Computed values

PBEsol gives Zr2Nb2MoAl (space group Ama2) a density of 7.36 g/cm³ and a states at Fermi level of 1.12 per eV per atom. DD-r2SCANH with spin-orbit coupling predicts that RbPb(CO3)Cl (space group P-6m2) has a calculated band gap of 4.53 eV. r2SCAN gives CaZnGe2O6 (space group R3) a net moment of 0.00 μB/atom. G0W0 from r2SCAN gives MgIn2Te4 (space group P-42m) (start: r²SCAN) a least direct gap by G0W0 from r2SCAN of 1.83 eV and an excess of the least direct gap over the band gap by G0W0 from r2SCAN of 0.00 eV. r2SCAN predicts that NaAgNb2O6 (space group Pmc21) has a density of 5.65 g/cm³, an energy above competing phases of 10 meV/atom and a cohesive energy of 5.79 eV/atom. r2SCAN gives parkerite-type Rh3Bi2Se2 a density of 9.89 g/cm³, an energy above competing phases of 41 meV/atom, a cohesive energy of 4.07 eV/atom and a states at Fermi level of 0.41 per eV per atom. r2SCAN+D4 gives LiYbCl3 (space group Cmcm) an energy of formation of -2.45 eV/atom. PBEsol predicts that KHgBi (space group F-43m) has a phonon-limited resistivity at 300 K of 56.5 μΩ cm.